Simulation summary

Calculations on the gas-phase dissociative electron attachment e⁻ + GeH3(tBu) → GeH3 + tBu⁻ with r2SCAN-D4//ωB97X-D3(BJ) (remark: not checked against measurements) yield a thermodynamic threshold energy at 0 K of 2.86 eV. Calculations on Ba-doped SrTiO<sub>3</sub> perovskite (3 Ba replacing Sr per 4 f.u.) (lowest arrangement found, (001) film at -1% biaxial strain, space group Pm) with r2SCAN+rVV10 (remark: not checked against measurements; functionals give different space groups; for one orientation of the dopants) yield a mean bond distance around Ba of 2.812 Å, a shortest Ba bond length of 2.750 Å, a Ba effective coordination number of 11.9, a largest barium shift from the ideal position of 0.09 Å, a mean bond distance around Sr of 2.777 Å and a shortest Sr bond length of 2.689 Å. Calculations on the reaction O-H* + SiMe3(NMe2) → O-SiMe3* + HNMe2 (SiMe3(NMe2) = (dimethylamino)trimethylsilane) on (001)-oriented monoclinic HfO<sub>2</sub> with an aminated surface of 3.8 NH<sub>2</sub> bridges and 3.8 OH bridges per nm² (A = 1.06 nm² per cell) with HSE06-D3(BJ)//r2SCAN+rVV10 (remark: not checked against measurements; the slab has a lower form) yield an E(adsorbed products) − E(separated reactants) of -0.33 eV, an E(separated products) − E(separated reactants) of 0.07 eV and an energy required to desorb the gaseous product of 0.41 eV. With r2SCAN meta-GGA, we obtain for tellurium-doped Si<sub>3</sub>Ge (P-4m2) with [Te_Ge] = 1.5×10²¹ cm⁻³ (12.5% of that sublattice) (ordered alloy, neutral dopants in a periodic supercell, undoped r2SCAN lattice parameters, without SOC) (remark: the same calculation in HSE06 missed its lab check; the sampled k-points may miss some valleys) an optical effective mass of the undoped host with the same number of electrons added in a jellium background of 0.449 m₀ and an unscreened free-carrier plasma energy of the undoped crystal with as many electrons and a uniform neutralising background of 3.04 eV.